DFT results

| compound | method | remark | smallest bond length between Ru of the adsorbate and Al of the surface [angstrom] | smallest bond length between C of the adsorbate and Al of the surface [angstrom] | max. C-C bond length (adsorbate) [angstrom] | maximum Ru-C bond length within the adsorbate [angstrom] | maximum C-O bond length within the adsorbate [angstrom] |
|---|---|---|---|---|---|---|---|
| Ru(cyclo[CH2CHCHCHCHCH])(CO)3 adsorbed on Al-terminated RuAl(100) | rev-vdW-DF2 | some starts fell apart, so it may be short-lived | 2.56 | 2.04 | 1.54 | 2.34 | 1.17 |